Computed values

Task: estimate the rev-vdW-DF2 result for CdPTe3 [#148] ([1-100], [11-20] shear strain component = +5.4%).
Answer: calculated bandgap energy 0.30 eV

Q: What does PBE give for PtNiSi2 [Pmc21] (-1.6% biaxial strain in the (100) plane)?
A: The longest Pt–neighbour distance in the first coordination sphere is 2.805 Å and the strain perpendicular to the (100) plane is 1.824 %.

Q: What does PBE give for HfNb4N5 [I4/m] (+4.5% shear strain between [001] and [100])?
A: The average nearest-neighbor distance is 2.185 Å, the minimum first-shell coordination distance d_min of N is 2.182 Å and the longest N–neighbour distance in the first coordination sphere is 2.355 Å.

Task: estimate the PW91 result for ZrTiO4 [#65].
Answer: directional harmonic mean hole mass ⟨1/m_h*⟩⁻¹ 1.982 m0

Q: What does revPBE give for Pb4HgNi [#97]?
A: The calculated bandgap energy is 0.00 eV.

Q: What does LDA give for BiSbS3 [Cm]?
A: The calculated bandgap energy is 0.29 eV.

Q: What does GFN1-xTB (tight binding) give for a sheet of MoWS4 (+3% biaxial strain in its plane)?
A: The strain energy is 19.80 meV per atom and the average in-plane stress σ_2D (+ tensile, − compressive) is 3.299 N/m.

Task: estimate the PBEsol result for CuInO [#67] (pressurized to 6 GPa) (remark: doubtful).
Answer: lattice constant a 6.041 Å, unit-cell edge length b 8.820 Å and relative volume variation -13.41 %

Task: estimate the PBE result for GaIn2LuO6 [#146].
Answer: volume 12.6 A^3/atom

Q: What does LDA give for Al8Cu3Pt [#21] (biaxial ε_∥ = -3%, (100) plane)?
A: The calculated bandgap energy is 0.00 eV.

Q: What does HSE06 give for a 2D sheet of bismuth(III) chloride (-0.8% in-plane uniaxial strain perpendicular to the shortest lattice vector)?
A: The electron affinity is 4.23 eV.

Task: estimate the PBEsol result for Li6CoAs2 [P-62m].
Answer: spin polarization near E_F -43.71 % and max. atomic spin moment m_s 1.179 μB